Calculated properties

formula	space group	system	theory	remark	result	experiment
ZrVC2	P4/mmm	(110) surface, 4.4 Å film	GGA-PBEsol	-	WF 3.28 eV	-
trigonal selenium	-	-	PBE0@PBE	-	computed width of the largest electronic gap close to E$_{F}$ 2.196 eV; computed HOMO-LUMO energy gap ΔE$_{HL}$ 2.196 eV	band gap = 1.89 eV (300 K)
NbSiAs	P4/nmm	neutral As vacancy, 24-atom cell, from the pure elements	LAK	doubtful: it includes the strain energy of another functional's geometry	formation energy 2.08 eV	-
rhombohedral RbCsSBr$_{3}$I$_{3}$	R3m, no. 160	-	GGA-PBEsol	-	hole effective mass (harmonic mean over directions) 0.839 mₑ; highest zone-center phonon frequency of the computed cell 280.7 cm⁻¹; formation energy referenced to the R3m phases of Cs$_{2}$SBr$_{3}$I$_{3}$ and Rb$_{2}$SBr$_{3}$I$_{3}$ 0.338 meV per atom	-
rhombohedral ordered PbS$_{0.75}$Se$_{0.25}$	R$\bar{3}$m, no. 166	substitutional Te on the Se site (Te$_\text{Se}$), 1 in 4	GGA-PBEsol	-	a-axis length 4.217 angstrom; lattice constant c 41.33 angstrom; average distance from the dopant site to its 6 nearest neighbors 3.125 angstrom; change in average atomic volume 1.051 %	-
(111)-oriented B32 ZnLi surface	-	10.5 Å film	DFT-LDA	doubtful	electronic DOS in a window of about ±0.2 eV centered on the Fermi energy 0.339 states/eV per atom	-
rhombohedral ordered LiCl$_{0.75}$Br$_{0.25}$	R$\bar{3}$m, no. 166	neutral Li vacancy (V$_\text{Li}$) (next to 6 Cl), 32-atom cell, from the pure elements	GGA-PBE	-	formation energy 4.03 eV	-
orthorhombic NiPtCu$_{5}$Fe	Amm2, no. 38	-	GGA-PBEsol	-	net magnetization 0.45 μB/atom	-